Calculations on calcite CCaO3 with DFT-LDA yield a theoretical band gap Eg of 4.90 eV.